Calculated properties

According to DFT (r2SCAN), BaNiSn in P213 has a volume of 27.8 Å³/atom. According to DFT (r2SCAN), Mg_Zn⁰ (site 3 of 3) in MgPd₆Zn₅ in Cmmm (relative to the pure elements, supercell of 36 atoms) has a formation energy of -0.27 eV. At the OFR2 level, V_Ta⁰ in YTaCo₄B₄ in P4/mmm (relative to the pure elements, supercell of 40 atoms) (remark: doubtful: it includes the strain energy of another functional's geometry) shows a formation energy of 3.73 eV. At the DFT (PBEsol) level, Li_Zn (site 3 of 3) in Sc₄AuZn₃ in P4/mmm (on 1 of 12 sublattice sites) shows a substitution energy of 0.94 eV. At the rev-vdW-DF2 level, 2H-MoSSe in P63mc shows a mean electron effective mass of 0.58 m_e. According to HISS, Zn_Pd in VPdNi₄ in F4̄3m (on 1 of 4 sublattice sites) has a density of states within about 0.4 eV of the Fermi level of 0.561 states/eV per atom. According to DFT (r2SCAN), Sc substituting for Ca in Ca2Pd6As3 in P31m (1 in 6) has a substitution energy of 0.45 eV. At the MACE-MPA-0 (machine-learned potential) level, Sc4In4Te7Se in R3m shows a bulk modulus of 28 GPa. At the DFT (r2SCAN) level, SrSnS₂ in Pmn2₁ shows a formation energy of -1.44 eV/atom. According to PET-MAD-S 1.6 (machine-learned potential), Sn_Ge⁰ (site 3 of 3) in SnGe₃S₂Se₂ in R3m (relative to the pure elements, supercell of 32 atoms) (remark: doubtful: it relaxed to a cell whose proportions differ from the given one's by over 8%) has a formation energy of -0.37 eV. According to GAM, Ni_S⁰ (next to 3 Co and 1 Ni) in Co₅NiS₈ in I4̄m2 (cell size N_atoms = 28) has a density of states within about 0.4 eV of the Fermi level of 0.916 states/eV per atom. According to vdW-DF, the (110) surface of VNbO4 in C2/m (11.0 Å film) has an electron affinity of 4.49 eV. At the hybrid DFT (HSE06) level, a (001) slab of Ca₆Zn₅Sn in Immm (7.7 Å thick) shows a density of states within about 0.2 eV of the Fermi level of 0.682 states/eV per atom. At the DFT (LDA) level, a (110) slab of Mg₂CdN₂ in I4/mmm (6.6 Å thick) shows an ionization energy of 4.33 eV. At the DFT (r2SCAN) level, Mn substituting for Fe in Fe2AlSi in P4/mmm (1 in 16) (remark: doubtful) shows a lattice constant a of 2.788 Å, a lattice constant c of 5.603 Å, a mean distance from the doped site to its 14 nearest neighbours of 2.606 Å and a change in volume per atom of 1.139 %. At the HSEsol level, a (110) slab of TiV₂Mo in Fm3̄m (6.5 Å thick) shows a density of states within about 0.2 eV of the Fermi level of 1.003 states/eV per atom.